InGaAlSb3 (space group Imm2) by PET-MAD-S 1.6 (machine-learned potential) → volume 31.1 Å³ per atom
ScGa2AlO6 (space group R3), +1.2% [0001] uniaxial strain by PBEsol → theoretical band gap 4.06 eV
trigonal GST147, +1.2% (0001) biaxial strain by HSE06@PBE (remark: doubtful: the step to a band edge, which was taken from another method's bands, may not hold here) → theoretical smallest direct gap 0.248 eV
TiSTe, nanosheet, uniaxial strain ε_yy = -1.5%, y in-plane and ⊥ shortest lattice vector by PBEsol → density of states within about 0.2 eV of the Fermi level 0.331 states/eV per atom, energy relative to the unstrained cell 1.905 meV/atom, uniaxial stress, positive in tension -0.918 N/m